Computed values

| formula | case | functional | ground-state q_Bader(Al) [e] | change in Al Bader charge relative to the perfect crystal [e] |
|---|---|---|---|---|
| sapphire (aluminum(III) oxide) | N interstitial (N_i), charge -1, atom: Al with 5 O at 1.86 to 2.04 Å and 1 N at 1.89 Å, 1.9 Å from the defect | r2SCAN | 2.49 | -0.02 |